Ba2CaS3 (space group P-3m1), Na at the Ba position, sublattice concentration 1/8 / vdW-DF-cx (remark: doubtful: it includes the strain energy of another functional's geometry) / energy of substitution: 3.8 eV
Hf2Zr5TaON7 (space group P1), two solute atoms near each other / r2SCAN / electronic density of states near the Fermi level (within about 0.4 eV): 0.304 states/eV per atom
La2Fe3(10-10) slab (space group P-3m1), film 3.5 angstroms in thickness / HISS (remark: doubtful: it includes the strain energy of another functional's geometry) / surface energy γ: 1.0 J/m^2
Pt2Ag3 (space group P2/m), neutral C in an interstitial position, in the silver-rich limit, using a cell of 40 atoms / PBEsol / defect formation enthalpy ΔH_f: 1.4 eV
Li2TeF6 (space group P312) / TASK / CBM effective mass: 2.00 m_0
B20 PtAl (space group P213), Ta substituting for Pt, 1 in 32 / PBEsol / electronic density of states near the Fermi level (within about 0.4 eV): 0.241 states/eV per atom
AlB5N6(100) slab (space group C2), film 4.0 angstroms in thickness / PBEsol (remark: doubtful: the gap is so narrow that the bands may be crossed or inverted) / calculated band gap E_g: 0.1 eV
Cu4In3AlO8 (space group C2/m) / DD-RSH-CAM / calculated largest gap near E_F: 2.803 eV / calculated gap between the highest occupied and lowest unoccupied levels: 2.803 eV